DFT results

With r²SCAN, we obtain for Sn in dilute solid solution in rhombohedral PtB [R-3m] a heat of solution of Sn on B's site of 2.21 eV, a heat of solution of Sn on B's site at saturation of 2.99 eV, a change of volume by one atom of Sn on B's site of 15.7 Å³ and a binding energy of Sn on B's site with a vacancy of 0.76 eV.